## amorphous SnAlZnOx (Sn:Al:Zn = 38:34:28)
r²SCAN with HSE06's shift results
remark: a learned potential made the glass
index of refraction at 633 nm: 1.923

## amorphous Si-B-Al-La-O-N (cation ratio Si:B:Al:La = 41:24:18:17, N/(N+O) = 0.42)
r²SCAN with HSE06's shift results
remark: a learned potential made the glass
index of refraction at 633 nm: 1.807